DFT results

Task: estimate the r2SCAN+rVV10 result for BaGd<sub>2</sub>Te<sub>4</sub> (Pnma, #62).
Answer: shear modulus 21 GPa and Young's modulus 54 GPa

Task: estimate the DFT-r2SCAN result for NiMnF6 (R-3).
Answer: shear modulus 41 GPa and Young's modulus 92 GPa